the Sb_3 cluster on a 1T-PtSe₂ monolayer (lowest form found, unreacted with the surface) was studied in r²SCAN+rVV10 (remark: this method missed its lab check), where its binding energy per atom relative to free atoms (positive = bound) equals 2.03 eV.
Sb_5 cluster on Ru(0001) fully covered with H occupying the fcc hollow sites (lowest form found, unreacted with the surface) was studied in RPBE (remark: the same calculation in r2SCAN+rVV10 missed its lab check; a larger cell may hold a lower, longer shape), where its binding energy per atom relative to free atoms (positive = bound) equals 2.42 eV and its energy required to break up into separate 3- and 2-atom clusters on the surface equals -0.62 eV.